DFT results

At the DFT (LDA) level, As3 Ga3 In1 N1 (No. 6) (+2% biaxial strain in the (010) plane) shows a DOS within ~0.2 eV of E_F of 0.081 states/eV per atom, an E(ε) − E(0) of 8.615 meV atom⁻¹ and an average in-plane stress (tensile positive) of 3.284 GPa.
At the DFT (LDA) level, SnTe2 (tin ditelluride) (No. 139) shows a DOS within ~0.2 eV of E_F of 0.613 states/eV per atom.
At the WC+SOC level, Cu1 Mg1 Pt1 Sc1 (No. 99) shows a DOS within ~0.2 eV of E_F of 0.509 states/eV per atom.
According to DFT (r2SCAN), Hf2 Rh1 Ru1 (No. 225) has a DOS within ~0.2 eV of E_F of 0.747 states/eV per atom, a mean magnitude of the group velocity on the Fermi surface of 4.274 10⁵ m/s, a direction-averaged Drude plasma frequency of 5.507 eV and an orientationally averaged ρλ figure of merit of 8.787 10⁻¹⁶ Ω m².
According to HISS, LiCo2Si (Fm-3m) has a DOS within ~0.2 eV of E_F of 0.220 states/eV per atom and a mean magnitude of the group velocity on the Fermi surface of 9.049 10⁵ m/s.
According to HSE12, C5 Si3 W2 (No. 160) has a DOS within ~0.2 eV of E_F of 0.212 states/eV per atom.
According to WC, α-VIr (-1.5% uniaxial strain along [100], other dimensions held) (remark: doubtful: the average over energy may be far from the value at the Fermi level itself, and can even change the other way) has a DOS within ~0.2 eV of E_F of 0.621 states/eV per atom.
At the MS2 level, WMo2 (P4/mmm) (on the lattice of TaMo2) shows a DOS within ~0.2 eV of E_F of 0.514 states/eV per atom.
At the r2SCAN+D3(BJ)-ATM+SOC level, O1 S1 Sb1 (No. 139) shows a DOS within ~0.2 eV of E_F of 0.065 states/eV per atom.
At the optB88-vdW level, Pt2 Rh1 Sn1 (No. 123) (-1.2% uniaxial strain along [110]) shows a DOS within ~0.2 eV of E_F of 0.672 states/eV per atom and a mean magnitude of the group velocity on the Fermi surface of 2.951 10⁵ m/s.
According to TASK, Al1 B1 Ga2 Sb4 (No. 160) has a DOS within ~0.2 eV of E_F of 0.025 states/eV per atom.
At the LDA (VWN) level, Ga1 Ir1 Mg1 (No. 107) (+2% biaxial strain in the (001) plane) shows a DOS within ~0.2 eV of E_F of 0.485 states/eV per atom and a mean magnitude of the group velocity on the Fermi surface of 3.531 10⁵ m/s.
According to r2SCAN+SOC, Au1 Pd2 (No. 139) has a DOS within ~0.2 eV of E_F of 1.173 states/eV per atom and a mean magnitude of the group velocity on the Fermi surface of 3.196 10⁵ m/s.
At the r2SCAN-L level, Al1 Nb5 (No. 65) shows a DOS within ~0.2 eV of E_F of 0.911 states/eV per atom.
At the r2SCAN+SOC level, HfO (hafnium(II) oxide) (No. 189) shows a DOS within ~0.2 eV of E_F of 0.024 states/eV per atom.
According to DFT (r2SCAN), WV2TaC4 (Pmm2) has a DOS within ~0.2 eV of E_F of 0.456 states/eV per atom.
At the DFT-PBEsol level, Ga1 Hf1 V1 (No. 129) shows a DOS within ~0.2 eV of E_F of 0.859 states/eV per atom, a direction-averaged Drude plasma frequency of 4.371 eV, an ab-plane unscreened plasma frequency of 4.872 eV, a c-axis Drude plasma frequency of 3.140 eV, an orientationally averaged ρλ figure of merit of 10.13 10⁻¹⁶ Ω m² and a (ρλ)_ab of 8.248 10⁻¹⁶ Ω m².
At the r2SCAN+SOC level, Cu4 Pd1 Sb1 (No. 216) (+3.38% shear strain between [001] and [110]) shows a DOS within ~0.2 eV of E_F of 0.389 states/eV per atom, an E(ε) − E(0) of 2.207 meV atom⁻¹ and a shear stress τ of 1.536 GPa.
According to optB88-vdW, Hf1 Mo1 S4 (No. 160) has a DOS within ~0.2 eV of E_F of 0.220 states/eV per atom.
According to AM05, BaMgPd2Cd2 (P-3m1) (on the lattice of BaMgPd2Zn2) has a DOS within ~0.2 eV of E_F of 0.380 states/eV per atom.
At the AM05 level, rock salt indium(III) arsenide (+2% biaxial strain in the (001) plane) shows a DOS within ~0.2 eV of E_F of 0.607 states/eV per atom and a mean magnitude of the group velocity on the Fermi surface of 7.995 10⁵ m/s.
At the DFT (r2SCAN) level, Al1 V2 (No. 63) (+3% biaxial strain in the (010) plane) shows a DOS within ~0.2 eV of E_F of 0.961 states/eV per atom, an E(ε) − E(0) of 13.89 meV atom⁻¹ and an average in-plane stress (tensile positive) of 5.207 GPa.
According to hybrid DFT (HSE06), VNi5 (F-43m) has a DOS within ~0.2 eV of E_F of 0.500 states/eV per atom, a VRH shear modulus G of 103.8 GPa, a polycrystalline Young's modulus (Hill) of 269.9 GPa, an elastic stiffness coefficient c11 of 344.9 GPa, an elastic stiffness coefficient c12 of 164.4 GPa and an elastic stiffness coefficient c44 of 114.0 GPa.
At the DFT (r2SCAN) level, Ag2 Cu3 Pt1 (No. 187) shows a DOS within ~0.2 eV of E_F of 0.310 states/eV per atom.